First-principles data

GaAlCuS3Br (Cm), under +1.5% shear between [001] and [010] / r2SCAN meta-GGA / strain energy Es 0.424 meV atom⁻¹ / shear stress component 0.422 GPa